Computed values

Q: What does DFT-r2SCAN give for Rb3YbV2O8 [P-3m1, no. 164]?
A: The electron eff. mass (ab plane) is 32 m_0.

Q: What does r2SCAN+rVV10 give for C5H3BrOS [P21/c]?
A: The average electron effective mass is 8.20 m_0.

Task: estimate the r2SCAN+rVV10 result for C4H4CuIN2S [P-1, no. 2].
Answer: Cu 3d orbital occupancy per atom 9.8, barycentre of the filled part of the Cu 3d band referenced to the valence band edge Ev -1.44 eV, C 2p orbital occupancy per atom 2.3, barycentre of the filled part of the C 2p band referenced to the valence band edge Ev -6.94 eV, N 2p orbital occupancy per atom 3.1 and barycentre of the filled part of the N 2p band referenced to the valence band edge Ev -6.93 eV

Task: estimate the DFT-r2SCAN result for BaSrMgZn [F-43m, no. 216].
Answer: Ba 5p orbital occupancy per atom 6.0, DOS-weighted average of E − EF over occupied Ba 5p states -14.00 eV, Zn 3d orbital occupancy per atom 10 and DOS-weighted average of E − EF over occupied Zn 3d states -7.08 eV

Q: What does r2SCAN+rVV10 give for Ba2Ni2Si [R-3m, no. 166]?
A: The bandwidth of hyperbolic dispersion is 0.00 eV and the average interband contribution to Im(ε) in the 800–2500 nm range is 19.

Q: What does DFT-r2SCAN give for YMgPd [P-62m, no. 189]?
A: The shortest Mg–Pd bond length is 2.72 Å and the shortest Y–Pd bond length is 3.03 Å.

Q: What does r2SCAN+U+rVV10 give for NiBrCl2 [P-1, no. 2]?
A: The net magnetization is 0.24 T.

Q: What does DFT-r2SCAN give for La2IrAl3 [P63/mmc]?
A: The magnitude of e²qQ/h at the Al site is 7.67 MHz and the frequency of the uppermost Al NQR line is 2.27 MHz.

Q: What does DFT-r2SCAN give for LaCeMn2Sb2O2 [P4mm, no. 99]?
A: The energy above the convex hull is 0.0 meV/atom, the cohesive energy of the solid is 5.14 eV per atom, the density is 6.45 g cm⁻³ and the formation energy per atom including spin-orbit coupling is -1.993 eV per atom.

Task: estimate the r2SCAN+rVV10 result for La5As4Te [C2/m].
Answer: ρ × λ (worst axis) 47.2 ×10⁻¹⁶ Ω m²

Task: estimate the DFT-r2SCAN result for RhAuIn2 [P4/mmm].
Answer: ρ × λ (worst axis) 11.8 ×10⁻¹⁶ Ω m²

Task: estimate the GW (G₀W₀@r2SCAN) result for Sb2TeS2 [R3m].
Answer: theoretical electronic band gap 0.99 eV